Calculated properties

- transition state of the gas-phase protolysis Mo(N(CH3)2)4 + CH3CH(CH3)OH → Mo(CH3CH(CH3)O)(N(CH3)2)3 + HN(CH3)2, singlet path: ωB97X-D3(BJ) distance between the H and N atoms of the bond being made 1.22 Å, Mayer's bond order for the nascent hydrogen-nitrogen bond 0.51
- α-cristobalite SiO2(101) surface with 4.9 single silanol groups per nm², band of the antisymmetric Hf-N stretch of N bonded to two C and Hf (mixed with the rock of CH3 bonded to N; symmetric N-C stretch of CH3 bonded to N; one mode per cell) at the reacting site after the step Zn-O-H* + Hf(NMe2)4 → Zn-O-Hf(NMe2)3* + HNMe2 (earlier: ZnMe2 binds at O-H and loses Me as CH4, then H2O replaces the grafted group's Me with OH, releasing CH4), 1.6 nm² cell: GGA-PBEsol (remark: not checked against measurements; the product may have lower forms; rough, from few k-points) IR intensity per cell summed over both in-plane directions 40 km/mol
- bare TiN(100), C atom (bonded to 2 H and 2 C; one of 2 alike) of intact adsorbed BuSH, coverage 0.86 per nm²: PBEsol ΔSCF on r2SCAN+rVV10 geometries (remark: not checked against measurements; the hole is probably overscreened in this small cell) core-level C 1s binding-energy shift (relative to C bonded to 2 H and 2 C in gaseous BuSH, the lower in binding energy of 2 such, after adding the adsorbate-free surface's work function) -1.44 eV
- elementary step ScCl3* → ScCl2* + Cl* on Al3Sc(111) (Al/Sc termination, CH3 precoverage 8.6 nm⁻²), 1.16 nm² cell: harmonic transition-state theory on rev-vdW-DF2 (remark: this method missed its lab check on clean surfaces' barriers; any barrier to entering the layer is left out; only an estimate, as no saddle converged; may be too fast, as any rise to the separated fragments isn't counted) common logarithm of the reaction probability per surface collision from the gas phase at 300 °C, layer blocking not included -7.4
- Mo (molybdenum) [Im-3m, cubic], Pd impurity on the (110) surface, unreconstructed, with the step along [1-11], on the vicinal (5 4 -1) surface with terraces 11.5 Å wide, one Pd per 8.1 Å of step, relative to Pd in place of a top-layer Mo atom in the terrace's middle: RPBE on rescaled PBEsol geometries (remark: not checked against measurements) site energy for substitution of a step-edge Mo atom -0.32 eV, E_site (solute replacing top-layer Mo at the step foot) 0.63 eV, site energy of the solute adsorbed at the step, with a bulk reservoir for the extra molybdenum atom -0.38 eV, site energy as a terrace adatom (extra Mo atom referenced to the bulk) -0.12 eV
- monoclinic gallium oxide, nearest-neighbor Sn(Ga)–Ca(Ga) pair, charge +1, spin 1/2, on the Ga site with 6 O at a mean 2.00 Å and the Ga site with 6 O at a mean 2.00 Å, about C1 symmetry, nucleus: Ga with 6 O at 1.93 to 2.06 Å, 2.06 Å from the atom with the most spin: r2SCAN on HSE06 geometries (remark: the isotropic part lacks core polarization; in a test radical the isotropic part was over 25% off the all-electron value) Fermi contact term for ⁶⁹Ga -44.9 MHz, Ga-69 dipolar hyperfine constant A_dip (A∥ = A_iso + 2A_dip) -0.57 MHz
- gas-phase reaction Hf(CH3)2Cp2 + Si(OH)3(Si(OH)3) → Hf(Si(OH)3)(CH3)2Cp + Si(OH)3(cyclo[CHCHCHCHCH]), second reactant: a molecular model of an oxygen vacancy, which is an Si-Si bond; surface modeled: silica: ωB97M-V//ωB97X-D3(BJ) (remark: not checked against measurements; the saddle lies below the separated products; another of the model's groups binds in the highest saddle, which may lie too low; part of the path wasn't followed, so the barrier may be higher; a far lower saddle may exist) singlet TS enthalpy relative to isolated reactants (T = 298 K) 123.3 kJ/mol
- CdMg3Te4 [P-43m, cubic], Er(Mg), an ordered alloy: DD-RSH-CAM r_min(Er–Te), charge state q = +1 2.93 Å, Er off-site displacement, q = +1 0.01 Å, r_min(Er–Te), charge state q = -1 2.96 Å, Er off-site displacement, q = -1 0.34 Å
- atomic Co adsorbed on Al/Co-terminated CoAl(110) precovered with 6.6 Cl per nm², 0.91 nm² cell: rev-vdW-DF2 (remark: this method missed its lab check on clean surfaces) formation energy relative to Co(s) 0.88 eV
- hydroxylated monoclinic HfO2(-111), with 2.3 terminal OH and 2.3 bridging OH per nm², reaction O-H* + InCp → O-In* + CpH (first ligand exchange), 1.31 nm² cell: rev-vdW-DF2//r2SCAN+rVV10 (remark: not checked against measurements) adsorption energy prior to reaction (negative values indicate binding) -0.72 eV, energy of reaction ΔE_r at the most favourable site studied (reactants and products both separated) -0.12 eV
- amorphous In-Ga-O with In:Ga = 1:5, O atom (neighbours Ga at 1.84 Å (which has 5 O), Ga at 1.96 Å (5 O), Ga at 1.98 Å (5 O), Ga at 2.21 Å (5 O)), defect-free, quenched sample 8, 1 eV broadening, energy scale calibrated to ZnO's measured peak: LAK with a full core hole on r2SCAN geometries (remark: not checked against measurements; a learned potential made the glass) oxygen K-edge photoabsorption cross section at peak 1 of 3 1.07 Mb, O K-edge absorption cross section at the 2nd of 3 peaks 0.85 Mb, σ_peak (O K-edge XAS, peak 3 of 3) 0.72 Mb
- CdTe (cadmium telluride) [F-43m, cubic], mode I cleavage on (100), cut between atomic planes 1.64 Å apart, with Te outermost on one side and Cd on the other: r2SCAN+rVV10 on r2SCAN geometries (remark: not checked against measurements; the clean faces are a reconstruction, which may need heat to form; may depend on the slab's thickness) relaxed cleavage energy (sum over both faces, 1×1 cell) 2.24 J/m²
- Ca-Sn codoped zincblende AlN with 25% and 25% of the cations replaced, respectively, stress-free, one quasi-random Al24Ca12Sn12N48 cell: r2SCAN meta-GGA (remark: not checked against measurements) unit-cell parameter a 4.727 Å
- amorphous Ga-Zn oxide (Ga:Zn = 1:2), O atom (neighbours Zn at 1.92 Å (which has 3 O), Zn at 1.98 Å (4 O), Zn at 1.99 Å (4 O), Zn at 2.04 Å (4 O)), defect-free, quenched sample 7: HSE06 ΔSCF on r2SCAN geometries (remark: not checked against measurements; a learned potential made the glass) ΔE_B(O 1s) with respect to the pristine-film O average 0.34 eV
- Mo2C (dimolybdenum carbide) [Pbcn, orthorhombic], vacancy-assisted Ag migration, on Mo's site, paired with a vacancy of Mo, axes a < c < b, rich limits set by the pure elements or spontaneous vacancies, ignoring other compounds: PBEsol on r2SCAN geometries (remark: the same calculation in r2SCAN missed its lab check; diffusion in real samples may be far faster) activation energy of diffusion with equilibrium vacancies, Mo-rich 5.52 eV, activation energy of diffusion with equilibrium vacancies, C-rich 5.22 eV
- H-passivated Si(110) surface with one H per top-layer Si, ordered monolayer of the alkyne C8H6 (Si-H* + R-C≡CH → Si-CH=CHR*, R = phenyl), 3.19 molecules per nm², 2 per cell: BEEF-vdW on rev-vdW-DF2 geometries (remark: this kind of calculation missed its lab check; such changes were mostly too negative) work function change upon coating (vacuum level shift, no band bending) -0.65 eV
- Si on As's site with added H near the interface of Al2O3 on As-terminated In0.5Ga0.5As(001), 3.8 Å into the In0.5Ga0.5As from interface 1, the upper As-terminated (001) face of In0.5Ga0.5As against Al2O3: HISS (remark: one site in one model; one charge is only metastable; the passivant doesn't stay bonded at the defect; its depth differs with its charge; the same calculation in HSE06 missed its lab check) defect transition level (0/-1) above E_V of In0.5Ga0.5As 1.77 eV, defect transition level (0/-2) above E_V of In0.5Ga0.5As 1.26 eV
- the aqueous cleavage of the Si-Si bond of SiF3-Si(SiH3)(GeH3)2 (a cluster model of SiGe) by F⁻, 3 further explicit waters, etchant at 1 mol/L, associative path: ωB97M-V/SMD//B3LYP-D4 (remark: this method missed its lab check; no saddle was found, so a constrained structure stands in for it) electronic energy of the first transition state (Si-F bond formation) relative to the separated reactants -36.1 kJ/mol
- hydroxylated monoclinic ZrO2(-111), with 4.5 bridging OH per nm², band of the Hf-Cl stretch of Cl bonded to Hf (mixed with the antisymmetric Zr-O stretch of O bonded to Hf and two Zr; one mode per cell) at the reacting site after the step O-H* + HfCl4 → O-HfCl3* + HCl, 1.3 nm² cell: rev-vdW-DF2 (remark: such values missed their lab check in r2SCAN+rVV10; the product may have lower forms; less sure, as it couples to atoms that were held) ω_harm 337 cm^-1
- clean Cu(111) surface, one impact of a neutral 50 eV Ar atom, incident at 55° from the normal, on a line that passes 1.26 Å from Cu at the top and 0.38 Å from Cu at the top, slab at 0 K, depths below the host's highest atom, negative above it: r2SCAN molecular dynamics (remark: one trajectory, not a mean) ΔE_pot(t = 0.8 fs) -0.03 eV, ΔE_pot(t = 5 fs) -0.03 eV, ΔE_pot(t = 9.2 fs) 0.01 eV, ΔE_pot(t = 13.4 fs) 0.13 eV, ΔE_pot(t = 17.6 fs) 0.47 eV, ΔE_pot(t = 21.8 fs) 1.35 eV
- amorphous InGaZnO_x (In/Ga/Zn molar ratio 1/4/1), Ga atom (bonded to 4 O at 1.81 to 1.94 Å), defect-free, quenched sample 4: r2SCAN with semicore states (remark: such values missed their lab check; a learned potential made the glass) ⁷¹Ga quadrupolar coupling constant C_Q 21.5 MHz
- cubic zinc sulfide, V(S), net spin 0 μB at charge +2 and 1 μB at charge +1: DD-r2SCAN + one-dimensional multiphonon theory with HSE06 coupling (remark: one charge is never the lowest (negative U); from an extrapolated curve; such values missed their lab check badly, and real capture can be far faster) electron capture cross section by direct multiphonon emission at 300 K for the defect in charge state +2 1.8e-14 cm²
- clean germanium (100) surface with p(2×2) dimer buckling, gain peak (mostly the symmetric C-H stretch of CH3 bonded to N) in the infrared difference spectrum (after less before, reacting groups only, field normal to the surface, 20 cm-1 line width) of the step SiMe3(NMe2) → SiMe3* + NMe2*, 1.3 nm² cell: r2SCAN+rVV10 (remark: the product may have lower forms) ω_harm 2927 cm^-1
- zinc-blende BP, Cu on B's site, charge -2, no free-carrier scattering, 1e20 defects/cm³: HSE06 (partly with r2SCAN force constants) + T-matrix and Boltzmann transport (remark: the same calculation in r2SCAN missed its lab check on dopants that give free carriers; from a small supercell, whose images affect the defect strongly) lattice contribution to the thermal conductivity at 200 K 266 W/(m·K), lattice contribution to the thermal conductivity at 400 K 130 W/(m·K), lattice contribution to the thermal conductivity at 600 K 93.7 W/(m·K)
- Ru(acac)3 adsorbed on Ru(0001) precovered with 5.0 CH3 per nm², 1.59 nm² cell, acac: acetylacetonate: optB88-vdW//rev-vdW-DF2 (remark: the same calculation in rev-vdW-DF2 missed its lab check on clean surfaces) adsorption energy ΔE_ads (exothermic negative) -1.60 eV, adsorption energy penalty vs. the clean surface (positive = weaker binding) 1.47 eV
- hydroxylated α-Al2O3(0001), with 15.3 bridging OH per nm², band of the O-H stretch of weakly hydrogen-bonded OH bonded to two Al (one mode per cell) at the reacting site after the step O-H* + SiPh(OMe)3 → O-SiPh(OMe)2* + MeOH, 1.4 nm² cell: r2SCAN+rVV10 (remark: the product may have lower forms) average bond length for the stretching mode 0.960 Å, longitudinal interatomic force constant (Cartesian IFC) of the bond 48.9 eV/Å², H···C H-bond distance 2.28 Å
- aqueous cleavage of the Si-O bond of Si(OH)3-OPO(OH)2 (a cluster model of phosphosilicate glass) by HO2⁻ (keeping its O-O bond), 3 further explicit waters, etchant at 1 mol/L, associative path: PBE0-D3(BJ)/SMD//B3LYP-D4 (remark: this method missed its lab check; the change with temperature is unreliable) decadic logarithm of the Eyring–Polanyi rate per bond in s⁻¹ at 80 °C with etchant at 1 mol dm⁻³ 2.9
- HCOOH* dissociation to HCO* + OH* on Ir(211) with 1.6 acac/nm² preadsorbed, 1.82 nm² cell, acac: acetylacetonate: optB88-vdW//rev-vdW-DF2 (remark: the same calculation in rev-vdW-DF2 missed its lab check on clean surfaces' barriers; the layer has a lower arrangement that the search missed; counts from the reactant's rearranged layer; the top may be too high, as its layer is in a higher form than the reactant's; the search may have missed a lower arrangement of the layer) reverse E_a relative to isolated adsorbed products 1.51 eV
- bixbyite yttrium oxide, nearest-neighbor V(Y)–N(O) pair, charge 0, spin 1, on the Y site with 6 O at a mean 2.28 Å, about C1 symmetry, nucleus: O with 4 Y at 2.29 to 2.31 Å, 3.06 Å from the atom with the most spin: r2SCAN on HSE06 geometries (remark: in a test radical the isotropic part was over 25% off the all-electron value) isotropic ¹⁷O HFCC -2.39 MHz, A_dip(¹⁷O) (A∥ = A_iso + 2A_dip) -1.50 MHz
- amorphous Si3N4 with 4.3 F and 4.3 NH per nm², band of the Si-F stretch of F bonded to Si (the higher in wavenumber of 2 such; one mode per cell), 1.2 nm² cell: rev-vdW-DF2 (remark: such values missed their lab check in r2SCAN+rVV10; one small patch, and a learned potential made the glass) ω_harm 897 cm^-1
- gaseous WCpH, name: (cyclopentadienyl)hydridotungsten: binary-encounter-Bethe (BEB) theory on G0W0 levels//ωB97X-D3(BJ) (remark: not checked against measurements) ionization rate constant K_iz for Maxwellian electrons at T_e = 2 eV 2.3e-15 m³/s, ionization rate constant K_iz for Maxwellian electrons at T_e = 3 eV 1.1e-14 m³/s, ionization rate constant K_iz for Maxwellian electrons at T_e = 5 eV 4.6e-14 m³/s, ionization rate constant K_iz for Maxwellian electrons at T_e = 10 eV 1.8e-13 m³/s
- InGaZnO4 [P2/m], Zn on Ga's site next to a vacancy of Ga, with its cations ordered, net spin 2 μB at charge 0 and 1 μB at charge -1: DD-r2SCAN (0/-) defect level above the top of the valence band 2.15 eV, (0/-) defect level below the bottom of the conduction band 1.93 eV